With r²SCAN+rVV10, we obtain for AuSb2Te (space group R-3m) an elastic shear modulus of 20.5 GPa, a Young's modulus of 56.4 GPa, a lateral contraction ratio ν of 0.37, a crystallographic density Dx of 8.99 g/cc, a bulk modulus (K) of 72.9 GPa and a universal anisotropy index A^U of 4.2.